1. (01-12) surface of α-AlF₃ at its hexacoordinate site, reaction AlCl* + F* + SiCl4(g) → AlCl2* + SiFCl3(g) at a top Al atom (originally bonded to 6 F), lateral cell area of 1.92 nm²: r²SCAN+rVV10 (remark: not checked against measurements; a state may be metastable) ΔE_uptake of the ligand 0.34 eV
2. fluorinated (-111) surface of monoclinic ZrO₂ with 18.0 F atoms per nm², reaction ZrCl3* + F* + SiCl4(g) → ZrCl4* + SiFCl3(g) at a top Zr atom (originally bonded to 6 F; already out on the surface, 6.4 Å from its lattice site), 1.33 nm² cell of a rebuilt version of the surface: RPBE//r²SCAN+rVV10 (remark: not checked against measurements; a state may be metastable; the surface has many rebuilt forms, and lower ones may exist; the surface is metastable, as it has a lower form) ΔE_uptake of the ligand 0.37 eV